r²SCAN+rVV10 predicts that a single yttrium adatom on the bare NiSi(010) surface indexed in the Pnma setting with b as the smallest lattice parameter (remark: the adatom is metastable, as it's lower once it enters or rearranges the surface; the thin slab distorts; the surface is metastable, as it has a lower form) has an adatom–Ni bond length (shortest) at the most stable site of 2.63 Å, a height above the topmost atom of the clean surface at the most stable adsorption site of 1.41 Å, a Bader charge q in the most favorable site of 1.60 e and an absolute value of the Hirshfeld-projected spin moment on the adatom, most stable site of 0.00 μB.